amorphous InGaZnO4, In atom (neighbours O at 2.00, 2.07, 2.09 and 2.16 Å; nearest metal Zn at 3.13 Å; 2.24 Å from the defect) at an O vacancy (charge +2; the missing O was bonded to 2 In and 1 Zn; nearest metals Zn at 2.1 Å, In at 2.2 Å, In at 2.4 Å, Ga at 3.1 Å and Ga at 3.4 Å) by r2SCAN ΔSCF (remark: not checked against measurements; a learned potential made the glass; without the cell's charged background, about 0.2 eV higher per unit of positive charge) -> core-level In 3d binding-energy shift (relative to its element's mean in the defect-free film) 0.40 eV
amorphous In$_{2}$O$_{3}$, In atom (with a share of the trapped electrons; neighbours O at 2.07, 2.12, 2.20, 2.39 and 2.51 Å; nearest metal In at 2.87 Å; 1.84 Å from the defect) at an O vacancy (charge 0; the missing O was bonded to 4 In; nearest metals In at 1.6 Å, In at 1.8 Å, In at 2.2 Å, In at 2.5 Å and In at 3.6 Å) by LAK ΔSCF on r2SCAN geometries (remark: not checked against measurements; a learned potential made the glass) -> core-level In 3d binding-energy shift (relative to its element's mean in the defect-free film) -0.29 eV
amorphous In-Ga-Zn oxide (In:Ga:Zn = 5:1:3), In atom (neighbours O at 2.11, 2.14, 2.21, 2.25 and 2.27 Å; H at 2.00 Å; nearest metal Ga at 3.19 Å; 2.0 Å from the defect) at interstitial H (charge -1; as H on metal; nearest metals In at 2.0 Å, In at 2.1 Å, In at 2.3 Å, Zn at 2.8 Å and Ga at 3.4 Å) by r2SCAN ΔSCF (remark: not checked against measurements; a learned potential made the glass; usually not the lowest form at this charge; without the cell's charged background, about 0.2 eV higher per unit of positive charge) -> core-level In 3d binding-energy shift (relative to its element's mean in the defect-free film) 0.00 eV
a-InZnO (In:Zn = 2:1), In atom (neighbours O at 2.05, 2.15, 2.17 and 2.24 Å; H at 1.92 Å; nearest metal In at 3.11 Å; 1.92 Å from the defect) at an O vacancy holding one H (charge -1; as H on metal; the missing O was bonded to 3 In; nearest metals In at 2.0 Å, In at 2.0 Å, In at 2.2 Å, In at 3.3 Å and In at 3.8 Å) by r2SCAN ΔSCF (remark: not checked against measurements; a learned potential made the glass; the structure isn't a minimum in HSE06; it may ionize in a larger cell; metals trap two of the electrons, and in HSE06 such forms are almost never as stable as charge +1; includes a lasting rearrangement of the glass; without the cell's charged background, about 0.2 eV higher per unit of positive charge) -> core-level In 3d binding-energy shift (relative to its element's mean in the defect-free film) 0.06 eV
a-InZnO (In:Zn = 1:3), In atom (neighbours O at 2.09, 2.12, 2.13, 2.14 and 2.15 Å; nearest metal Zn at 2.96 Å), quenched structure 4, no defects by HSE06 ΔSCF on r2SCAN geometries (remark: not checked against measurements; a learned potential made the glass) -> core-level In 3d binding-energy shift (relative to its element's mean in the defect-free film) -0.27 eV